Calculated properties

formula & symmetry & method & formation energy [eV/atom] & experimental value \\
\hline
FeNb$_{3}$S$_{6}$ & P6$_{3}$22, #182 & r2SCAN & -1.20 & - \\
Ba$_{3}$Au$_{4}$Ge$_{4}$ & Immm, #71 & r2SCAN & -0.64 & - \\
ZnNi2B & C2/m & r2SCAN & -0.28 & - \\
zirconium carbosulfide & R$\bar{3}$m, #166 & r2SCAN & -1.48 & - \\
MgTeO$_{4}$ & P2/c, #13 & r2SCAN & -1.80 & - \\
Cu2ZnSiSe2S2 & Pc & HSE06 & -0.63 & - \\
β-strontium cyanamide & - & r2SCAN & -0.99 & SrCN2 (phase not stated): formation enthalpy -72.5 kcal/mol (298 K) \\
PbZrO4 & P2/c & PBEsol & -2.15 & - \\
cubic La2O3 & Ia-3 & r2SCAN & -3.68 & La2O3 (A): formation enthalpy -1791.6 kJ/mol (298 K) \\
SbSiSe & P$\bar{1}$, #2 & r²SCAN+rVV10 & -0.14 & - \\
In$_{2}$SeS$_{2}$ & I4$_{1}$md, #109 & r²SCAN+rVV10 & -0.67 & - \\
SrCaCu(PO$_{4}$)$_{2}$ & Cm, #8 & r²SCAN+U & -2.76 & - \\
Hf$_{3}$Zn$_{3}$N & Fd$\bar{3}$m, #227 & r2SCAN & -0.80 & - \\
MgCdGe$_{2}$P$_{4}$ & I$\bar{4}$, #82 & HSEsol & -0.26 & - \\
smithite (AgAsS$_{2}$) & C2/c, #15 & r2SCAN & -0.17 & - \\
In4SbS8 & F-43m & r2SCAN & -0.54 & - \\
Fe$_{12}$SiB$_{5}$ & I422, #97 & r2SCAN & -0.21 & - \\
Y$_{3}$Si$_{2}$ & P4/mbm, #127 & r²SCAN+rVV10 & -0.80 & - \\
SrAl$_{2}$As$_{2}$O$_{7}$ & R$\bar{3}$c, #167 & r2SCAN & -2.53 & - \\
C14 NbFe$_{2}$ & - & r2SCAN & -0.02 & formation enthalpy -14.7 kcal/mol (298 K) \\
bcc iron & Im$\bar{3}$m, #229 & r²SCAN+rVV10 & 0.00 & - \\
La$_{3}$HfBi$_{5}$ & P6$_{3}$/mcm, #193 & r²SCAN+rVV10 & -0.99 & - \\
InGaTeO$_{6}$ & P321, #150 & r2SCAN & -1.63 & - \\
CdZn3S4 & P-43m & r²SCAN+rVV10 & -0.91 & - \\